tetragonal Ga2RhSc3 (P4/mmm) by DFT-r2SCAN => density of states within about 0.2 eV of the Fermi level 0.436 states/eV per atom, Drude plasma energy (mean over directions) 3.980 eV, Drude plasma energy (in the basal plane) 4.169 eV, Drude plasma energy (along c) 3.574 eV, resistivity times mean free path, ρλ (mean over directions) 16.30 10⁻¹⁶ Ω m², resistivity times mean free path, ρλ (in the basal plane) 14.59 10⁻¹⁶ Ω m²
Hf3TaC2N2 (Cmmm), on the lattice of Hf3ZrC2N2 by LAK => density of states within about 0.2 eV of the Fermi level 0.273 states/eV per atom